Calculated properties

Within PET-MAD-S 1.6 (machine-learned potential), a neutral H interstitial defect (Hᵢ) in tetragonal ScIrAu₂ (#123) (32-atom cell, from the pure elements) is found to have a formation enthalpy of 0.67 eV.
Within r2SCAN-L, tetragonal Sc₄Ru₃In (#123) is found to have a N(E) within ~0.4 eV of EF of 0.528 states/eV per atom.
The (110) surface plane of tetragonal LaSc₂Al₃ (#123) (9.8 Å film) was studied in PBEsol, where its vacuum work function equals 3.16 eV.
Sc substituting for Pt (next to 3 Pt and 3 Te) in mitrofanovite Pt3Te4 (R-3m) (1 in 12) was studied in vdW-DF2, where its ΔE_sub equals -1.37 eV.
Within r2SCAN+rVV10, a neutral Se vacancy (V_Se) (site 2 of 3) in triclinic Pb₇S₃Se₃Te (#1) (28-atom cell, from the pure elements) (remark: doubtful: it includes the strain energy of another functional's geometry) is found to have a formation enthalpy of 2.72 eV.
Within PBEsol, a neutral Sr vacancy (V_Sr) in rhombohedral Sr₂PAt (#166) (28-atom cell, from the pure elements) is found to have a formation enthalpy of 4.82 eV.
Within HSE06, a Sb dopant on a Ge site (Sb_Ge) (4-fold site) in monoclinic Ca₂PtGe₂ (#12) (1 in 12) is found to have a N(E) within ~0.4 eV of EF of 0.305 states/eV per atom.
The (100) surface plane of orthorhombic HfNiGe₂ (#31) (3.9 Å film) was studied in r2SCAN, where its mean NN distance equals 2.400 angstrom, its film thickness (nucleus to nucleus) equals 2.753 angstrom and its shortest interatomic distance equals 2.335 angstrom.
Within PBEsol+D3, monoclinic Ca₂GaAl₂ (#12) is found to have a N(E) within ~0.4 eV of EF of 0.481 states/eV per atom.
The (100) surface plane of tetragonal YPtAg₂ (#139) (8.0 Å film) was studied in HSE06, where its vacuum work function equals 3.76 eV.
An As dopant on a Bi site (As_Bi) in hexagonal Bi₂Ge₃O₉ (#176) (1 in 4) was studied in HSE06+D3(BJ), where its calculated maximum gap around the Fermi energy equals 4.804 eV and its calculated HOMO-LUMO gap equals 4.804 eV.
monoclinic Nb₂RhS₆ (#12) was studied in r2SCAN+D3(BJ), where its cell parameter a equals 11.93 angstrom, its cell length b equals 3.208 angstrom, its unit-cell edge length c equals 9.952 angstrom, its crystal density equals 4.673 g/cc, its mean NN distance equals 2.382 angstrom and its β (conventional cell) equals 116.2 deg.
Within BEEF-vdW, a neutral C interstitial defect (Cᵢ) in tetragonal VPd₆Sb (#123) (32-atom cell, from the pure elements) (remark: doubtful: it includes the strain energy of another functional's geometry) is found to have a formation enthalpy of 2.53 eV.
Within rVV10, a 2D sheet of orthorhombic In₃GaSe₃S (#26) (2 layers) is found to have a cleavage energy of 0.32 J m⁻².
Within r2SCAN, the (100) surface plane of tetragonal Nb₂Ir₂In (#127) (7.7 Å film) is found to have a vacuum work function of 4.25 eV.
A neutral Co-on-Nb antisite defect (Co_Nb) in cubic Nb₃Co (#223) (32-atom cell, Nb-rich) was studied in HSE06 (remark: doubtful: it includes the strain energy of another functional's geometry), where its formation enthalpy equals 1.04 eV.
tetragonal Na₃TaS₄ (sodium tetrathiotantalate) (#121) was studied in r2SCAN+SOC (remark: doubtful: it includes the strain energy of another functional's geometry), where its heat of formation equals -1.33 eV/atom.
The (100) surface plane of orthorhombic CsLi₂Sb (#59) (19.1 Å film) was studied in HSE06, where its CBM depth below vacuum equals 2.13 eV.
Within MACE-MPA-0 (machine-learned potential), Sc4CrCuC4 (Cm) is found to have a Voigt–Reuss–Hill shear modulus of 67.51 GPa, a Hill Young's modulus EH of 170.5 GPa, a maximum zone-centre phonon frequency ω_max of the modelled cell of 709.3 1/cm, an excess enthalpy over a mechanical mixture of C2/m Sc₂CuC₂ and C2/m Sc₂CrC₂ of -47.95 meV per atom, a Poisson's ratio from the Hill-averaged bulk and shear moduli of 0.263 and a longitudinal wave speed cL in a polycrystal of 7.038 km s⁻¹.
A Pb dopant on a Ga site (Pb_Ga) in cubic LaGa₂ (#227) (6.25% Pb) was studied in HSE06, where its N(E) within ~0.4 eV of EF equals 0.402 states/eV per atom.
Within HSE06, rhombohedral NaNdSe₂ (#166) is found to have a calculated energy gap of 2.52 eV.
The (010) surface plane of monoclinic Ga₃AlSeTe₅ (#8) (6.2 Å film) was studied in r2SCAN+rVV10, where its surface energy γ equals 0.48 J m⁻².
When ZnSnAs2 (I-42d) is measured, the band gap is 0.7 eV. Within HISS, chalcopyrite ZnSnAs2 (I-42d) is found to have a calculated maximum gap around the Fermi energy of 1.015 eV and a calculated HOMO-LUMO gap of 1.015 eV.
Within PBEsol, monoclinic Be₄SbAsN₆ (#8) is found to have an electron band mass of 0.39 mₑ.
Fe2Ti3O8 (C2/m) was studied in SOGGA, where its N(E) within ~0.4 eV of EF equals 0.478 states/eV per atom, its spin polarization near the Fermi level equals -97.08 % and its largest local magnetic moment (spin contribution) equals 3.582 μ_B.
Within HSE06, a neutral K vacancy in K2ZrTaO6 (Fm-3m) (30-atom cell, from the pure elements) (remark: doubtful: it includes the strain energy of another functional's geometry) is found to have a formation enthalpy of 5.49 eV.
Within optPBE-vdW, a Pt dopant on a Pd site (Pt_Pd) (next to 2 Pd, 6 Ru and 4 Ta) in orthorhombic Ta₂Ru₃Pd₃ (#47) (1 in 12) is found to have a N(E) within ~0.4 eV of EF of 0.764 states/eV per atom.
Within PET-OMat-S (machine-learned potential), orthorhombic Zr₂ZnSi (#38) is found to have a bulk modulus B of 119 GPa.
Within r2SCAN+D3(BJ), the (010) surface plane of monoclinic Cs₂AuCdO (#11) (9.7 Å film) is found to have an ionization potential of 2.43 eV.
Within HSE06, the (010) surface plane of orthorhombic BaBi₂O₆ (#70) (8.1 Å film) is found to have an ionization potential of 7.50 eV.
Hf2Zn2Ga (Cmmm) was studied in PBEsol, where its bulk modulus B equals 125 GPa.
ZrTa3Ga2 (Fmm2) was studied in r2SCAN, where its cell parameter a equals 5.165 angstrom, its cell length b equals 9.070 angstrom and its unit-cell edge length c equals 8.954 angstrom.